Computed values

Crystal  Space group  System  Functional  Remark  Mean electron effective mass [electron masses]
monoclinic ordered Al1.5Ga0.5Se3  Cm, no. 8  -1.5% biaxial strain in the (001) plane  HSE  doubtful  0.39